| formula | space group | method | remark | hole mass (harmonic mean over directions) [m_e] |
|---|---|---|---|---|
| tetragonal LaSi2NbO8 | I-4m2 | DFT-PBEsol | doubtful | 1.318 |
| orthorhombic RbYOS | Pmm2 | DFT-PBEsol | doubtful | 0.840 |